First-principles data

With r2SCAN meta-GGA, we obtain for Ti3N4 (No. 12) a mean bond length between the Ti site and its 6 nearest neighbours of 2.069 Å.
With HSE06 hybrid DFT, we obtain for Mg2TiO4 (No. 12) a mean bond length between the Ti site and its 6 nearest neighbours of 1.985 Å.
With r2SCAN meta-GGA, we obtain for TiSn3S6Se2 (No. 12) a mean bond length between the Ti site and its 6 nearest neighbours of 2.513 Å.
With r2SCAN+D3(BJ), we obtain for TiZrS3Se (No. 8) a mean bond length between the Ti site and its 6 nearest neighbours of 2.484 Å.